Simulation summary

At the DFT (PBEsol) level, tetragonal Ta4TiVFe2 in P4/mmm shows a D_calc of 13.07 g cm⁻³, an average nearest-neighbour interatomic distance of 2.657 Å, an a of 3.058 Å, a c-axis length of 12.70 Å and a V-site bond length averaged over the 14 nearest neighbours of 2.845 Å.
According to HSE06 hybrid DFT, RaSrCaFeS6 in F-43m has a density of states within about 0.2 eV of the Fermi energy of 0.286 states/eV per atom, a degree of spin polarisation around EF of -47.09 % and a maximum site-projected spin moment of 3.106 μ_B.
At the sX-LDA level, AuCuAs2O2Se2 in P-4m2 shows a calculated band gap of 0.0 eV.
According to r²SCAN-L, orthorhombic LaAs2 in Cmmm (remark: doubtful: it includes the strain energy of another functional's geometry) has a formation enthalpy of -1.1 eV per atom.